Q: What does r²SCAN+rVV10 on r²SCAN geometries give for the recoil ejection of SiF from the surface of Si(100)(2×1) with H–Si–Si–H dimers after replacement of H by F to a coverage of 0.8 × 10¹⁴ atoms/cm² (whole SiF group kicked along the outward surface normal, 3 Si–Si bonds to the surface, group's Si atom 1.51 Å below the topmost atom, 1.18 nm² cell, 0 K) (remark: the same calculation in r2SCAN missed its lab check on differences between elements' cohesive energies)?
A: The energy to remove a neutral SiF fragment to infinity without any relaxation is 6.58 eV.

Task: estimate the DFT-r2SCAN result for the recoil ejection of SiF from the surface of Si0.5Ge0.5(100)-(2×1), with one H on each dimer atom, then modified (H replaced by F: 3.3 per nm²) (COM kick to SiF along the outward normal, 3 Si-Ge bonds to slab, group's Si at depth 1.52 Å from topmost atom, A$_{cell}$ = 1.22 nm², T = 0 K) (remark: not checked against measurements).
Answer: energy to remove a neutral SiF fragment to infinity without any relaxation 5.85 eV